First-principles data

| Formula | Symmetry | System | Method | Remark | Result |
|---|---|---|---|---|---|
| BaZrN₂ | #129 | point defect Nᵢ | r2SCAN with HSE06 band edges | further charges may be stable | peak emission energy Eem for hole capture at charge 0 (if radiative) 0.61 eV; emission FWHM at room temperature for hole capture in charge state 0 0.59 eV |
| rock-salt MgO | - | point defect C_Mg | r2SCAN with HSE06 band edges | further charges may be stable | PL peak position for radiative electron capture by the +2 charge state 1.38 eV |